With r2SCAN+U+rVV10, we obtain for Na4Fe5O10 (P-1) a shear modulus of 62 GPa and a modulus of elasticity in tension of 158 GPa. Calculations on rhombohedral rubidium hafnium zirconium nitride (RbHf2Zr2N5) (#166) with r2SCAN yield a shear modulus of 100 GPa and a modulus of elasticity in tension of 253 GPa.